At the r2SCAN level, Ca2Ni4Ge3Si (P-4m2) shows a spectral reflectance R(λ) at 450 nm of 43 %, a spectral reflectance R(λ) at 550 nm of 56 %, a spectral reflectance R(λ) at 633 nm of 63 % and a spectral reflectance R(λ) at 650 nm of 65 %.